Computed values

| Compound | Space group | Case | Functional | Integrated spin magnetization in the atom's Voronoi volume [electrons] |
|---|---|---|---|---|
| monoclinic hafnium oxide | P21/c | Sn_Hf-Sc_Hf pair, charge 0, spin 1/2, about C1 symmetry, nucleus: Sn with 7 O at 2.03 to 2.42 Å, part of the defect, 5.83 Å from the atom with the most spin | PBEsol on HSE06 geometries | 0.000 |
| 4H-silicon carbide | P63mc | Sc_Si-P_Si pair, 4H polytype, charge +1, spin 1/2, on the quasi-cubic site of Si and the quasi-cubic site of Si, about C1 symmetry, nucleus: P with 4 C at 1.75 to 1.83 Å, part of the defect, 5.14 Å from the atom with the most spin | r2SCAN on HSE06 geometries | 0.000 |